First-principles data

Ni3Te2 [P2_1/m, monoclinic]
functional: r2SCAN+rVV10
magnetization M: 0.06 μB per atom